Computed values

Calculations on V solute at the Σ5(210)[001] STGB in fcc Cu (one solute atom per 0.86 nm²) with DFT-r2SCAN (remark: this method missed its lab check) yield a minimum segregation energy over all sites, relative to a substitutional site in bulk Cu (negative if bound) of -0.29 eV.